formula & space group & method & result \\
\hline
GaIn3SeS5 & P3m1 & the study of doping limits (r²SCAN+rVV10, against HSE06's band edges) & n-type Fermi-level pinning position below the conduction band edge -0.66 eV \\
Cu2SiO3 & P41 & the study of doping limits (r²SCAN, against HSE06's band edges) & n-type Fermi-level pinning position below the conduction band edge 1.39 eV; p-type pinning level E_pin − E_VBM -0.18 eV \\
LiNbO3-type zinc tin trioxide & R3c & the study of doping limits (r²SCAN, against HSE06's band edges) & n-type Fermi-level pinning position below the conduction band edge -0.83 eV; p-type pinning level E_pin − E_VBM 1.84 eV \\
ZnCdGe2As4 & I-4 & the study of doping limits (r²SCAN, against HSE06's band edges) & n-type Fermi-level pinning position below the conduction band edge -0.24 eV; p-type pinning level E_pin − E_VBM -0.11 eV; lower of the two doping limits, each measured into the gap from its band edge -0.24 eV \\
B3As2P & Cc & the study of doping limits (r²SCAN, against HSE06's band edges) & n-type Fermi-level pinning position below the conduction band edge -0.31 eV; p-type pinning level E_pin − E_VBM -0.90 eV \\
LuAg4Sc3S8 & R3m & the study of doping limits (r²SCAN, against HSE06's band edges) & n-type Fermi-level pinning position below the conduction band edge 1.05 eV; p-type pinning level E_pin − E_VBM 0.67 eV; lower of the two doping limits, each measured into the gap from its band edge 0.67 eV \\
MoTl4O5 & P213 & the study of doping limits (r²SCAN, against HSE06's band edges) & n-type Fermi-level pinning position below the conduction band edge 0.93 eV \\
AlMgLiP2 & Pna21 & the study of doping limits (r²SCAN, against HSE06's band edges) & n-type Fermi-level pinning position below the conduction band edge 1.20 eV \\
InBiS & C2/m & the study of doping limits (r²SCAN+rVV10, against HSE06's band edges) & n-type Fermi-level pinning position below the conduction band edge -0.34 eV; p-type pinning level E_pin − E_VBM -0.17 eV \\
SnGe6Si & R3m & the study of doping limits (r²SCAN, against HSE06's band edges) & n-type Fermi-level pinning position below the conduction band edge -0.62 eV \\
GaMg2NaTe4 & Pc & the study of doping limits (r²SCAN+rVV10, against HSE06's band edges) & n-type Fermi-level pinning position below the conduction band edge 0.84 eV; p-type pinning level E_pin − E_VBM 0.97 eV; lower of the two doping limits, each measured into the gap from its band edge 0.84 eV \\
AgCsTe & Cmcm & the study of doping limits (r²SCAN, against HSE06's band edges) & n-type Fermi-level pinning position below the conduction band edge 1.00 eV \\
Gd2S3-type scandium sesquioxide & - & the study of doping limits (r²SCAN, against HSE06's band edges) & n-type Fermi-level pinning position below the conduction band edge -0.78 eV; p-type pinning level E_pin − E_VBM 1.04 eV; lower of the two doping limits, each measured into the gap from its band edge -0.78 eV \\
Rb2KInSb2 & Ibam & the study of doping limits (r²SCAN, against HSE06's band edges) & n-type Fermi-level pinning position below the conduction band edge -0.23 eV \\
wurtzite gallium monoarsenide & - & the study of doping limits (r²SCAN, against HSE06's band edges) & n-type Fermi-level pinning position below the conduction band edge -0.25 eV; p-type pinning level E_pin − E_VBM -0.99 eV; lower of the two doping limits, each measured into the gap from its band edge -0.99 eV \\
Si2BAs & I-42d & the study of doping limits (r²SCAN, against HSE06's band edges) & n-type Fermi-level pinning position below the conduction band edge -0.43 eV; p-type pinning level E_pin − E_VBM 0.01 eV; lower of the two doping limits, each measured into the gap from its band edge -0.43 eV \\
Ga4InSb5 & Imm2 & the study of doping limits (r²SCAN, against HSE06's band edges) & n-type Fermi-level pinning position below the conduction band edge -0.45 eV; p-type pinning level E_pin − E_VBM -0.84 eV \\
NbLi5O5 & C2/m & the study of doping limits (r²SCAN, against HSE06's band edges) & n-type Fermi-level pinning position below the conduction band edge 0.03 eV \\
ZnTeO4 & P2/c & the study of doping limits (r²SCAN, against HSE06's band edges) & n-type Fermi-level pinning position below the conduction band edge -0.77 eV; p-type pinning level E_pin − E_VBM 1.52 eV; lower of the two doping limits, each measured into the gap from its band edge -0.77 eV \\
Bi2OS2 & P4/nmm & the study of doping limits (r²SCAN+rVV10, against HSE06's band edges) & n-type Fermi-level pinning position below the conduction band edge -0.06 eV; p-type pinning level E_pin − E_VBM 0.48 eV \\
Sr3Si2As4 & C2/c & the study of doping limits (r²SCAN+rVV10, against HSE06's band edges) & n-type Fermi-level pinning position below the conduction band edge -0.62 eV; p-type pinning level E_pin − E_VBM -0.31 eV; lower of the two doping limits, each measured into the gap from its band edge -0.62 eV \\
GaIn4As5 & P21 & the study of doping limits (r²SCAN, against HSE06's band edges) & n-type Fermi-level pinning position below the conduction band edge -1.04 eV; p-type pinning level E_pin − E_VBM -0.68 eV \\
Cu2LiAsS4 & I-4 & the study of doping limits (r²SCAN, against HSE06's band edges) & n-type Fermi-level pinning position below the conduction band edge 0.30 eV \\
wurtz-stannite CZSiS & - & the study of doping limits (r²SCAN, against HSE06's band edges) & n-type Fermi-level pinning position below the conduction band edge 1.50 eV; p-type pinning level E_pin − E_VBM 0.14 eV; larger of the n-type and p-type doping limits 1.50 eV \\
In2TeSe & P-6m2 & the study of doping limits (r²SCAN+rVV10, against HSE06's band edges) & n-type Fermi-level pinning position below the conduction band edge -0.88 eV; p-type pinning level E_pin − E_VBM -0.39 eV; larger of the n-type and p-type doping limits -0.39 eV \\
Ca10V6O25 & P1 & the study of doping limits (r²SCAN, against HSE06's band edges) & n-type Fermi-level pinning position below the conduction band edge 1.00 eV \\
BiCa2Cs2Sb & Pmma & the study of doping limits (r²SCAN+rVV10, against HSE06's band edges) & n-type Fermi-level pinning position below the conduction band edge -0.69 eV; p-type pinning level E_pin − E_VBM 0.00 eV \\
Mg2SnSiP4 & I-4 & the study of doping limits (r²SCAN, against HSE06's band edges) & n-type Fermi-level pinning position below the conduction band edge 0.29 eV; p-type pinning level E_pin − E_VBM 0.76 eV \\
ZrNa2Se3 & C2/m & the study of doping limits (r²SCAN, against HSE06's band edges) & n-type Fermi-level pinning position below the conduction band edge -0.30 eV \\
In4Li3KTe8 & P-4 & the study of doping limits (r²SCAN+rVV10, against HSE06's band edges) & n-type Fermi-level pinning position below the conduction band edge 1.30 eV \\
SnZnCu2TeSe3 & Cm & the study of doping limits (r²SCAN+rVV10, against HSE06's band edges) & n-type Fermi-level pinning position below the conduction band edge 0.26 eV; p-type pinning level E_pin − E_VBM -0.14 eV; lower of the two doping limits, each measured into the gap from its band edge -0.14 eV \\
Ga2InS4 & P1 & the study of doping limits (r²SCAN+rVV10, against HSE06's band edges) & n-type Fermi-level pinning position below the conduction band edge 1.05 eV \\